Simulation summary

NaBeAs (sodium beryllium arsenide) (P4/nmm) by r2SCAN meta-GGA => total magnetic moment per atom 0.00 μB per atom
ordered Hf₁.₅Zr₀.₅Si (P6̄2m) by r2SCAN meta-GGA => total magnetic moment per atom 0.00 μB per atom
Ni₅Al₃Si₅ (nickel aluminum silicide) (R3m) by r2SCAN meta-GGA => total magnetic moment per atom 0.00 μB per atom
Zr₃Nb₂MnGe₃ (zirconium niobium manganese germanide) (Immm) by r2SCAN meta-GGA => total magnetic moment per atom 0.03 μB per atom